Simulation summary

crystal & system & functional & remark & result \\
\hline
reaction Rh(cod)(Cp)* + O* → Rh(cyclo[CCHCHCHCH])(cod)* + OH* on Rh(111) & cod: 1,5-cyclooctadiene & harmonic transition-state theory on rev-vdW-DF2 & this method missed its lab check on barriers & log10 of the forward rate constant in s⁻¹ (200 °C, per site at unit coverages) 2.0; log10 of the forward rate constant in s⁻¹ (300 °C, per site at unit coverages) 4.0; log10 of the forward rate constant in s⁻¹ (400 °C, per site at unit coverages) 5.4; log10 of the backward rate constant in s⁻¹ (300 °C, per site at unit coverages) -10.6 \\
MoO(OH)Cl$_{2}$* dissociation to MoO$_{2}$Cl$_{2}$* + H* over the hexagonal MoSi$_{2}$(10$\bar{1}$1) surface with Si termination & - & harmonic transition-state theory on optB88-vdW//rev-vdW-DF2 & the same calculation in rev-vdW-DF2 missed its lab check on barriers & log10 of the forward rate constant in s⁻¹ (200 °C) 6.7; log10 of the forward rate constant in s⁻¹ (300 °C) 7.8; log10 of the forward rate constant in s⁻¹ (400 °C) 8.5; log10 of the backward rate constant in s⁻¹ (300 °C, per site at unit coverages) 1.1 \\
Al(CH$_{3}$)$_{2}$Br* dissociation to Al(CH$_{3}$)Br* + CH$_{3}$* on Al$_{3}$Ta(110)-Al & - & harmonic transition-state theory on rev-vdW-DF2 & this method missed its lab check on barriers; no saddle was found on the path & log10 of the forward rate constant in s⁻¹ (200 °C) 11.9; log10 of the forward rate constant in s⁻¹ (300 °C) 12.5; log10 of the forward rate constant in s⁻¹ (400 °C) 12.9; log10 of the backward rate constant in s⁻¹ (300 °C, per site at unit coverages) 13.1; log10 of the reaction probability per collision from the gas (300 °C) 0.0 \\
reaction Ti(N(CH3)2)3(Cp)* + H* → Ti(N(CH3)2)2(Cp)* + HN(CH3)2* on Si-terminated C54-TiSi2(111) & - & harmonic transition-state theory on rev-vdW-DF2 & this method missed its lab check on barriers; the saddle is only one stage's, and another may be higher; DFT didn't follow the whole path & log10 of the forward rate constant in s⁻¹ (200 °C, per site at unit coverages) 5.5; log10 of the forward rate constant in s⁻¹ (300 °C, per site at unit coverages) 7.0; log10 of the forward rate constant in s⁻¹ (400 °C, per site at unit coverages) 8.1; log10 of the backward rate constant in s⁻¹ (300 °C, per site at unit coverages) 2.4 \\
CH_ads + O_ads → OH_ads + C$_{ads}$ on the (10$\bar{1}$1) surface of ruthenium & - & harmonic transition-state theory on optB88-vdW//rev-vdW-DF2 & the same calculation in rev-vdW-DF2 missed its lab check on barriers & log10 of the forward rate constant in s⁻¹ (200 °C, per site at unit coverages) -5.9; log10 of the forward rate constant in s⁻¹ (300 °C, per site at unit coverages) -2.5; log10 of the forward rate constant in s⁻¹ (400 °C, per site at unit coverages) -0.1; log10 of the backward rate constant in s⁻¹ (300 °C, per site at unit coverages) 1.9 \\
MoOCl$_{4}$* → MoOCl$_{3}$* + Cl* on Mo(110) precovered with 6.2 O/nm² & supercell area of 1.12 nm² & harmonic transition-state theory on optB88-vdW//rev-vdW-DF2 & the same calculation in rev-vdW-DF2 missed its lab check on clean surfaces' barriers; an adsorbed state may be short-lived; it may split as it lands; no saddle, as the path falls straight to the products; may be too fast, as any rise to the separated fragments isn't counted & log10 of the forward rate constant in s⁻¹ (200 °C) 10.9; log10 of the forward rate constant in s⁻¹ (300 °C) 11.1; log10 of the forward rate constant in s⁻¹ (400 °C) 11.3 \\
reaction Ni(tmeda)Cl2* + SiCl3* → Ni(tmeda)Cl* + SiCl4* on Ni/Si-terminated NiSi(111) & tmeda: tetramethylethylenediamine & harmonic transition-state theory on r2SCAN+rVV10//rev-vdW-DF2 & the same calculation in rev-vdW-DF2 missed its lab check on barriers; the path may rise further; only an estimate, as no saddle converged & log10 of the forward rate constant in s⁻¹ (200 °C, per site at unit coverages) 5.4; log10 of the forward rate constant in s⁻¹ (300 °C, per site at unit coverages) 6.5; log10 of the forward rate constant in s⁻¹ (400 °C, per site at unit coverages) 7.2; log10 of the backward rate constant in s⁻¹ (300 °C, per site at unit coverages) 4.7 \\
reaction HMe-amd* → Me-amd* + H* on Si-terminated CoSi2(111) & HMe-amd: N,N'-dimethylacetamidine, Me-amd: N,N'-dimethylacetamidinate & harmonic transition-state theory on RPBE//rev-vdW-DF2 & - & log10 of the forward rate constant in s⁻¹ (200 °C) 1.3; log10 of the forward rate constant in s⁻¹ (300 °C) 3.2; log10 of the forward rate constant in s⁻¹ (400 °C) 4.5; log10 of the backward rate constant in s⁻¹ (300 °C, per site at unit coverages) 2.7; log10 of the reaction probability per collision from the gas (300 °C) -10.8 \\
NiHCl + H → NiCl + H$_{2}$ reaction with all species adsorbed on Al/Ni-terminated NiAl(110) & - & harmonic transition-state theory on rev-vdW-DF2 & this method missed its lab check on barriers & log10 of the forward rate constant in s⁻¹ (200 °C, per site at unit coverages) 1.3; log10 of the forward rate constant in s⁻¹ (300 °C, per site at unit coverages) 3.4; log10 of the forward rate constant in s⁻¹ (400 °C, per site at unit coverages) 4.9; log10 of the backward rate constant in s⁻¹ (300 °C, per site at unit coverages) 6.1 \\
CH$_{3}$CH(CH$_{3}$)CH$_{3}$* formation via Ti(CH$_{3}$CH(CH$_{2}$)CH$_{3}$)(CH$_{3}$)Cl$_{2}$* + H* → Ti(CH$_{3}$)Cl$_{2}$* + CH$_{3}$CH(CH$_{3}$)CH$_{3}$* on the Al$_{3}$Ti(110) surface terminated by aluminum & - & harmonic transition-state theory on rev-vdW-DF2 & this method missed its lab check on barriers & log10 of the forward rate constant in s⁻¹ (200 °C, per site at unit coverages) 4.1; log10 of the forward rate constant in s⁻¹ (300 °C, per site at unit coverages) 5.8; log10 of the forward rate constant in s⁻¹ (400 °C, per site at unit coverages) 6.9; log10 of the backward rate constant in s⁻¹ (300 °C, per site at unit coverages) 1.7 \\
the reaction CN* → C* + N* on Ir(111) precovered with 3.9 C per nm² & 1.03 nm² cell & harmonic transition-state theory on rev-vdW-DF2 & this method missed its lab check on clean surfaces' barriers; the barrier may be too high, as the path starts above the reactants' lowest state; the layer rearranges into a higher form than its reference, and a lower one may exist; the search may have missed a lower arrangement of the layer & log10 of the forward rate constant in s⁻¹ (200 °C) -10.9; log10 of the forward rate constant in s⁻¹ (300 °C) -6.9; log10 of the forward rate constant in s⁻¹ (400 °C) -4.1; log10 of the backward rate constant in s⁻¹ (300 °C, per site at unit coverages) -1.1 \\
W(CH$_{3}$)$_{2}$* + H* → W(CH$_{3}$)* + CH$_{4}$* on W(110) & - & harmonic transition-state theory on RPBE//rev-vdW-DF2 & - & log10 of the forward rate constant in s⁻¹ (200 °C, per site at unit coverages) -3.7; log10 of the forward rate constant in s⁻¹ (300 °C, per site at unit coverages) -0.3; log10 of the forward rate constant in s⁻¹ (400 °C, per site at unit coverages) 2.1; log10 of the backward rate constant in s⁻¹ (300 °C, per site at unit coverages) 0.6 \\
SiH$_{3}$SiHSiH$_{3}$* dissociation to SiH$_{3}$SiH* + SiH$_{3}$* on NiSi$_{2}$(111)-Si & - & harmonic transition-state theory on r2SCAN+rVV10//rev-vdW-DF2 & the same calculation in rev-vdW-DF2 missed its lab check on barriers & log10 of the forward rate constant in s⁻¹ (200 °C) 6.1; log10 of the forward rate constant in s⁻¹ (300 °C) 7.1; log10 of the forward rate constant in s⁻¹ (400 °C) 7.8; log10 of the backward rate constant in s⁻¹ (300 °C, per site at unit coverages) 3.7 \\
elementary step MoO(NH)(OH)* → Mo(NH)(OH)* + O* on β-Mo$_{2}$N(001) (Mo/N termination) & - & harmonic transition-state theory on r2SCAN+rVV10//rev-vdW-DF2 & the same calculation in rev-vdW-DF2 missed its lab check on barriers & log10 of the forward rate constant in s⁻¹ (200 °C) 3.8; log10 of the forward rate constant in s⁻¹ (300 °C) 5.4; log10 of the forward rate constant in s⁻¹ (400 °C) 6.5; log10 of the backward rate constant in s⁻¹ (300 °C, per site at unit coverages) 7.2 \\
the reaction NH3* + F* → NH2* + HF* on Si-terminated MnP-type RhSi(011) (axes b < a < c) & - & harmonic transition-state theory on rev-vdW-DF2 & this method missed its lab check on barriers; the saddle is mainly another motion than the bond's breaking & log10 of the forward rate constant in s⁻¹ (200 °C, per site at unit coverages) -1.7; log10 of the forward rate constant in s⁻¹ (300 °C, per site at unit coverages) 0.8; log10 of the forward rate constant in s⁻¹ (400 °C, per site at unit coverages) 2.5; log10 of the backward rate constant in s⁻¹ (300 °C, per site at unit coverages) 12.0 \\
the reaction AlH3(N(CH3)3)* → AlH3* + N(CH3)3* on Al-terminated RuAl(100) & - & harmonic transition-state theory on RPBE//rev-vdW-DF2 & - & log10 of the forward rate constant in s⁻¹ (200 °C) 8.3; log10 of the forward rate constant in s⁻¹ (300 °C) 9.3; log10 of the forward rate constant in s⁻¹ (400 °C) 10.0; log10 of the backward rate constant in s⁻¹ (300 °C, per site at unit coverages) 10.2; log10 of the reaction probability per collision from the gas (300 °C) 0.0 \\
the reaction ScBr2* → ScBr* + Br* on Al/Sc-terminated Al3Sc(111) & - & harmonic transition-state theory on RPBE//rev-vdW-DF2 & - & log10 of the forward rate constant in s⁻¹ (200 °C) 2.5; log10 of the forward rate constant in s⁻¹ (300 °C) 4.3; log10 of the forward rate constant in s⁻¹ (400 °C) 5.5; log10 of the backward rate constant in s⁻¹ (300 °C, per site at unit coverages) 11.8 \\
NH* + * → H* + N* on Al/Rh-terminated RhAl(110), with * a surface site & - & harmonic transition-state theory on optB88-vdW//rev-vdW-DF2 & the same calculation in rev-vdW-DF2 missed its lab check on barriers & log10 of the forward rate constant in s⁻¹ (200 °C) -4.1; log10 of the forward rate constant in s⁻¹ (300 °C) -1.0; log10 of the forward rate constant in s⁻¹ (400 °C) 1.1; log10 of the backward rate constant in s⁻¹ (300 °C, per site at unit coverages) 3.6 \\
reaction SiC* → C* + Si* on Si-terminated PtSi(011) (axes b < a < c) & - & harmonic transition-state theory on optB88-vdW//rev-vdW-DF2 & the same calculation in rev-vdW-DF2 missed its lab check on barriers & log10 of the forward rate constant in s⁻¹ (200 °C) 0.1; log10 of the forward rate constant in s⁻¹ (300 °C) 2.4; log10 of the forward rate constant in s⁻¹ (400 °C) 4.1; log10 of the backward rate constant in s⁻¹ (300 °C, per site at unit coverages) 9.7 \\
loss of one H atom from adsorbed CH$_{3}$CHCH to the surface, forming CH$_{2}$CHCH* and H*, on Si-terminated TaSi$_{2}$(10$\bar{1}$2) & - & harmonic transition-state theory on rev-vdW-DF2 & this method missed its lab check on barriers & log10 of the forward rate constant in s⁻¹ (200 °C) -0.2; log10 of the forward rate constant in s⁻¹ (300 °C) 2.0; log10 of the forward rate constant in s⁻¹ (400 °C) 3.5; log10 of the backward rate constant in s⁻¹ (300 °C, per site at unit coverages) 2.0 \\
the reaction MoH2Cp2* + H* → MoHCp2* + H2* on Si-terminated Mo3Si(110) & - & harmonic transition-state theory on r2SCAN+rVV10//rev-vdW-DF2 & the same calculation in rev-vdW-DF2 missed its lab check on barriers & log10 of the forward rate constant in s⁻¹ (200 °C, per site at unit coverages) 11.0; log10 of the forward rate constant in s⁻¹ (300 °C, per site at unit coverages) 11.4; log10 of the forward rate constant in s⁻¹ (400 °C, per site at unit coverages) 11.8; log10 of the backward rate constant in s⁻¹ (300 °C, per site at unit coverages) 8.4 \\